Calculated properties

formula; symmetry; case; theory; remark; result
oxygen interstitial near the heterointerface of an amorphous Al₂O₃ film on amorphous SiO₂; -; 4.7 Å into the amorphous Al2O3 from interface 1, bonded to 2 Al + 1 O at charge +1, bonded to 3 Al at charge -2; TASK; "one site in one model; a metastable level in HSE06; the glass itself may hold the carrier; includes a wider rearrangement of the stack; the defect moves or rebonds away from this site; not converged with the cell's size; its depth differs with its charge; the same calculation in HSE06 missed its lab check"; thermodynamic transition level ε(-1/-2) relative to the valence band maximum of amorphous Al₂O₃ 0.59 eV
a-InGaZnO₄ functionalized with OH at 6.9 groups/nm²; -; "C atom (bonded to 3 H and C; one of 6 alike) of intact adsorbed SiH2(NHtBu)2, coverage 0.43 per nm²"; r2SCAN ΔSCF on r2SCAN+rVV10 geometries; "not checked against measurements; one small patch, and a learned potential made the glass; the surface is metastable, as it has a lower form; a bond of the surface opens"; "core-level C 1s binding-energy shift (relative to C bonded to 3 H and C in gaseous SiH2(NHtBu)2) -0.50 eV; initial-state part of the C 1s shift (relative to C bonded to 3 H and C in gaseous SiH2(NHtBu)2) 0.04 eV; final-state (screening) part of the C 1s shift (relative to C bonded to 3 H and C in gaseous SiH2(NHtBu)2) -0.54 eV"
Pt(111)/amorphous HfO₂/Pt(111) stack; -; "O atom (bonded to 1 H at 0.99 Å and 3 Hf at 2.23 to 2.66 Å; bonded to the added H; 2.8 Å into the amorphous HfO2 from the electrode's outer plane) at H on O's site (1.9 Å into the amorphous HfO2 from the electrode's outer plane) in a stack"; r2SCAN ΔSCF; "atoms' shifts narrowly missed their lab check; one small model of the interface; the stack has a lower, rebuilt form; includes a wider rearrangement of the stack; atoms move off their sites; the shift's zero is unsure by a few tenths of an eV"; ΔBE(O 1s) vs. the defect-free a-HfO₂ average at 3–5.5 Å from the metal 0.97 eV
BN; F-43m; N on B's site, charge +1, spin 1/2, about C3v symmetry, nucleus: B with 4 N at 1.54 to 1.63 Å, 3.12 Å from the atom with the most spin, mean of 6 alike; r2SCAN on HSE06 geometries; -; "nuclear quadrupole coupling constant of ¹¹B 0.99 MHz; Voronoi spin population of the atom 0.002 electrons"
rutile germanium(IV) oxide; P4₂/mnm, no. 136; Ru replacing Ge (RuGe), net spin 3 μB at charge +1 and 2 μB at charge 0; HISS + one-dimensional multiphonon theory with HSE06 coupling; "other routes probably dominate; such values missed their lab check badly, and real capture can be far faster"; direct MPE hole capture cross section at 300 K (initial charge 0) 6.2e-23 cm²
saddle point for the gas-phase Ta(CH₃)₃Cl₂ + Br → Ta(CH₂)(CH₃)₂Cl₂ + HBr abstraction reaction; -; doublet path; ωB97X-D3(BJ); -; "bond-breaking C···H distance 1.86 Å; Mayer bond order (MBO) of the C–H bond being broken 0.14; d(Br–H) of the forming bond 1.46 Å; MBO(Br···H) for the bond being formed 0.85"
hydroxylated m-HfO₂(001) slab with 7.6 bridge-bonded OH per nm² of surface; -; "surface Hf atom (bonded to 6 O, and to N of the adsorbate; 1.1 Å below the adsorbate-free surface's top heavy atom) beside intact adsorbed HNMe2, coverage 0.95 per nm²"; HSE06 ΔSCF on r2SCAN+rVV10 geometries; "its lab check passed, but had no case like this; its calibration, in a metal, may not carry over; less sure for a transition metal in a compound"; Hf 4f7/2 binding energy (referenced to the vacuum level of the adsorbate-free surface, calibrated to one measured line) 21.37 eV
clean anatase-TiO₂(101) slab; -; "S atom (bonded to 2 H, and to Ti of the surface; donating 2 H bonds to O) of intact adsorbed H2S, coverage 0.86 per nm²"; r2SCAN ΔSCF on r2SCAN+rVV10 geometries; not checked against measurements; "S 2p3/2 XPS peak shift in binding energy, referenced to S with 2 bonded H neighbours in H₂S vapour -0.92 eV; initial-state part of BE(S 2p3/2) − BE(2p3/2 of S bonded to 2 H in H₂S gas) 1.00 eV; screening term in ΔEB(S 2p3/2) relative to S bound to 2 H in H₂S(g) -1.92 eV"
2H-aluminium nitride; -; S-S pair (SN–SN), charge -1, spin 1/2, about Cs symmetry, nucleus: Al with 4 N at 1.88 to 1.91 Å, 3.27 Å from the atom with the most spin; hybrid DFT (HSE06); -; "²⁷Al CQ -2.78 MHz; electric field gradient asymmetry parameter 0.86; Voronoi spin population of the atom 0.010 electrons; s-projected spin magnetization within the atom's PAW sphere 0.004 electrons; PAW-sphere p spin population of the atom 0.003 electrons; Nd↑ − Nd↓ in the atom's PAW sphere 0.001 electrons"
ZrO₂ with the monoclinic P21/c structure, Al acceptors on 12.5% of the cation sublattice, O-site vacancies (3.12%) providing charge compensation; -; clamped to the polar phase's (001) plane at -2% biaxial strain, in its own lowest orientation, one quasi-random Zr28Al4O62 cell; r2SCAN+rVV10; -; "mean net Bader charge of Al 2.60 e; mean net Bader charge of Zr 2.66 e; mean net Bader charge of O -1.37 e"
hexagonal La2O3; P-3m1; Sr on La's site next to Y on La's site, charge -1, atom: Y with 7 O at 2.22 to 2.76 Å, part of the defect; HSE06 ΔSCF on r2SCAN geometries; such values missed their lab check, which had only other elements; Y 3d core-level shift with respect to Y_La in the 0 charge state -0.17 eV
adsorbate-free W (110) facet; -; "C atom (bonded to H and 2 C, and to W of the surface; C-C 1.48 to 1.49 Å, C-surface W 2.22 Å) of intact adsorbed Mo(C6H6)2, coverage 0.88 per nm²"; PBEsol ΔSCF on r2SCAN+rVV10 geometries; "not checked against measurements; partly dissociated, with a bond stretched by over 18%"; core-level C 1s binding-energy shift (relative to C bonded to H, 2 C and Mo in gaseous Mo(C6H6)2, after adding the adsorbate-free surface's work function) -1.39 eV
bixbyite diindium trioxide; Ia3̄, no. 206; O-H pair (Oᵢ–Hᵢ), net spin 1 μB at charge +2 and 0 μB at charge +1, in a metastable form at charge +2; DFT (r2SCAN); "the pair isn't bound at some charges; one charge would lose its carrier to a band; from an extrapolated curve; such values missed their lab check"; "relaxation energy in charge state +2, from the equilibrium geometry of charge state +1 0.72 eV; Huang–Rhys factor for lattice relaxation after the charge-state change +1 → +2, evaluated in charge state +2 26"
the aqueous cleavage of the Si-O bond of Si(OSiH3)F2-OSiH3 (a cluster model of SiO2) by F⁻; -; 2 further explicit waters, etchant at 1 mol/L, associative path; r2SCAN-D4/SMD//B3LYP-D4; "this method missed its lab check; in ωB97M-V/SMD it lies below a neighboring minimum, so is no barrier from that side"; relative Gibbs energy of TS4 (Si-O bond breaking, 25 °C, separated reactants set to zero) 17.3 kJ/mol
otherwise clean germanium(001)-2×1 with one gallium atom bonded to the first atom as its dimer partner; -; reaction H* + H* → H2(g) (recombinative desorption) at neighbouring atoms of two dimers in one row (Ge-H and Ge-H), 2.56 nm² cell; RPBE//r2SCAN+rVV10; "not checked against measurements; includes a rearrangement after desorption"; energy needed to release the adsorbed product into the gas phase -0.15 eV
surface step Ir(acac)3* → Ir(acac)2* + acac* on a slab of Ir(111) carrying 3.7 preadsorbed CO per nm²; -; 1.61 nm² cell, acac: acetylacetonate; rev-vdW-DF2; "this method missed its lab check on clean surfaces' barriers; any barrier to entering the layer is left out; DFT didn't follow the whole path"; energy of the activated complex relative to the reactant in the gas phase -0.34 eV
amorphous HfO2 on monolayer WS2; -; "O atom (bonded to 1 O at 1.44 Å and 3 Hf at 2.30 to 2.32 Å; 1.4 Å from the defect's centre; 3.2 Å into the amorphous HfO2 from the interface) at an O dangling bond (backed by one Hf) (charge +1; 2.5 Å into the amorphous HfO2 from the interface) in a stack"; HSE06 on HSE06+D3(BJ) geometries; "one small model of the interface; atoms move off their sites"; q_IAO(O) in the ground state -0.43 e
the reaction Rh(acac)(cod)* → Rh(cyclo[CCH2CH2CHCHCH2CH2CH])(acac)* + H* on Rh(211) precovered with 1.1 acac per nm²; -; 1.78 nm² cell, acac: acetylacetonate, cod: 1,5-cyclooctadiene; harmonic transition-state theory on RPBE//rev-vdW-DF2; "may be too fast, as any rise to the separated fragments isn't counted; the reactant is unbound in this method, so this means little"; "log10 of the forward rate coefficient in s⁻¹ at 200 °C 10.7; log10 of the forward rate coefficient in s⁻¹ at 300 °C 11.1; log10 of the forward rate coefficient in s⁻¹ at 400 °C 11.5"
Si(111):H (1 H per top Si) + 3.5 HCl/nm²; -; recoil ejection of SiH3 from the surface, kick along the outward normal to the group SiH3 as a whole, which has 1 Si-Si bond to the surface and whose Si lies 0.89 Å below the highest atom, 1.15 nm² cell at 0 K, one trajectory after a recoil of 3.985 eV; r2SCAN molecular dynamics; -; "change in SiH₃ height from 0 to 10.48 fs 0.50 Å; change in SiH₃ height from 0 to 23.16 fs 1.02 Å; change in SiH₃ height from 0 to 38.56 fs 1.52 Å; change in SiH₃ height from 0 to 60.56 fs 2.03 Å; change in SiH₃ height from 0 to 91.36 fs 2.51 Å"
a-In-Ga-O (cation ratio In:Ga = 2:1); -; "O atom (bonded to 4 In; to 3 In without the defect; 3.23 Å from the defect) at an O vacancy with one H 4.1 Å away (charge -1; as H on metal; the missing O was bonded to 1 In and 2 Ga; the metals nearest to the vacant site are In at 1.6 Å, In at 1.6 Å, In at 2.9 Å, In at 3.2 Å and Ga at 3.5 Å)"; DFT (r2SCAN); "such values missed their lab check; a learned potential made the glass; metals trap two of the electrons, and in HSE06 such forms are almost never as stable as charge +1"; "¹⁷O quadrupolar coupling constant C_Q 3.27 MHz; quadrupolar asymmetry parameter ηQ 0.41"
zincblende ZnS(110) surface with one H₂S adsorbed per surface Zn atom and 1/3 of the molecules dissociated to SH + H; -; "band of the S-H stretch of weakly hydrogen-bonded SH2 bonded to Zn (the lower in wavenumber of 2 such; one mode per cell) at the reacting site before the step S-H* + MoO2Cl2 → S-MoO2Cl* + HCl, 1.2 nm² cell"; rev-vdW-DF2; -; average length of the bonds undergoing the stretching vibration 1.383 Å
4H-SiC; P63mc; C on Si's site next to a vacancy of Si, 4H polytype, charge -2, Cs symmetry, local vibrational mode: the highest of 4 found about its light atoms, mostly of atoms other than the defect's C, in a phonon gap; DFT (r2SCAN); "the ground state's spin is unsure; further local modes may be missing"; "fractional contribution to the mode kinetic energy from one C neighbor 1.67 Å from the defect's C 0.22; squared amplitude of the normalized mass-weighted eigenvector on a nearby C atom (larger value of 2 such atoms) 0.22; mode kinetic energy fraction on the smaller contributor of 2 nearby C atoms 0.11; fractional contribution to the mode kinetic energy from one C neighbor 1.69 Å from the defect's C 0.05; KE(defect C)/KE(mode) 0.03; fractional contribution to the mode kinetic energy from one C neighbor 1.71 Å from the defect's C 0.02"
TiB2; P6/mmm; Ge migration by the interstitial mechanism; PBEsol on r2SCAN geometries; "not checked against measurements; may not be converged with the cell's size"; transition-state solution energy of Ge, highest saddle, vs. elemental bulk Ge 13.10 eV
W2C; P-31m; dissolved Zn, rich limits set by the pure elements or spontaneous vacancies, ignoring other compounds; optB86b-vdW on r2SCAN geometries; not checked against measurements; "Q_int (equilibrium, W-rich, from the most stable site) 4.33 eV; Q_int (equilibrium, C-rich, from the most stable site) 4.41 eV"